Simulation summary

crystal & space group & case & method & remark & surface energy γ [J/m²] \\
\hline
Bi$_{2}$TeO$_{6}$(1 1 1) slab & P2$_{1}$/c, #14 & - & DFT (r2SCAN) & - & 0.9 \\
ZrGe2O6 & P-31m & (10-12) surface & r²SCAN+rVV10 & - & 1.6 \\
In$_{7}$AlP$_{8}$(3 1 1) slab & F$\bar{4}$3m, #216 & - & r²SCAN+rVV10 & - & 1.1 \\
Mn$_{2}$FeB$_{2}$(2 1 1) slab & P4/mbm, #127 & - & DFT (r2SCAN) & - & 2.7 \\
Sc3CoGa5 & Amm2 & (102) surface & DFT (r2SCAN) & - & 1.4 \\
2H-LiNbS$_{2}$(0001) slab & - & - & DFT (r2SCAN) & may be polar & 1.3 \\
ZrPdSb(1 0 1) slab & Pnma, #62 & - & DFT (r2SCAN) & - & 1.2 \\
MgTi$_{2}$O$_{4}$(1 3 1) slab & Cmcm, #63 & - & r²SCAN+rVV10 & - & 1.7 \\
YMg$_{2}$Au$_{3}$(10$\bar{1}$3) slab & P$\bar{3}$m1, #164 & - & DFT (r2SCAN) & - & 1.0 \\
Y$_{3}$Cu$_{5}$(0 1 0) slab & Cmcm, #63 & - & DFT (r2SCAN) & - & 1.1 \\
argyrodite-type Ag$_{8}$SiS$_{6}$(1 1 1) slab & Pna2$_{1}$, #33 & - & DFT (r2SCAN) & - & 0.4 \\
CuSn$_{2}$As$_{3}$(1 0 0) slab & Cc, #9 & - & r²SCAN+rVV10 & - & 0.8 \\
CsSbAsS$_{4}$(1 0 0) slab & P$\bar{1}$, #2 & - & r²SCAN+rVV10 & - & 0.3 \\
Sr2FeSbO6 & P21/c & (11-1) surface & r²SCAN+U & - & 1.4 \\
NaBi$_{2}$FeO$_{6}$(0001) slab & R3, #146 & - & r²SCAN+U & may be polar & 0.9 \\
RaAg$_{2}$GeS$_{4}$(0 0 1) slab & I$\bar{4}$2m, #121 & - & r²SCAN+rVV10 & may be polar & 0.8 \\
GeAs$_{4}$Te$_{7}$(10$\bar{1}$2) slab & P$\bar{3}$m1, #164 & - & r²SCAN+D4 & - & 0.3 \\
La$_{2}$PtSi$_{2}$(2 0 $\bar{1}$) slab & C2/m, #12 & - & DFT (r2SCAN) & - & 0.6 \\
CeHf$_{3}$O$_{8}$(0 0 1) slab & P1, #1 & - & DFT (r2SCAN) & - & 1.4 \\
Pm$_{3}$Nb$_{2}$N$_{6}$(1 0 3) slab & I4/mmm, #139 & - & DFT (r2SCAN) & - & 1.5 \\
CaGa$_{2}$SnAs$_{4}$(1 0 2) slab & I$\bar{4}$2m, #121 & - & r²SCAN+rVV10 & - & 0.6 \\
Sc$_{3}$As$_{2}$(3 0 1) slab & Pnma, #62 & - & DFT (r2SCAN) & - & 1.2 \\
InAlTe2 & I4/mcm & (100) surface & DFT (r2SCAN) & - & 0.2 \\
Fe$_{3}$Al$_{2}$Si$_{4}$(0 1 1) slab & Cmcm, #63 & NM calculation & DFT (r2SCAN) & - & 2.0 \\